C8H6Cd2I4N4 [P2_1/c, #14]
functional: r2SCAN+rVV10
mean atoms-in-molecules (AIM) basin volume for Cd: 17.8 Å^3
mean atoms-in-molecules (AIM) basin volume for C: 9.8 Å^3
mean atoms-in-molecules (AIM) basin volume for N: 12.6 Å^3
mean atoms-in-molecules (AIM) basin volume for H: 5.7 Å^3
mean atoms-in-molecules (AIM) basin volume for I: 47.2 Å^3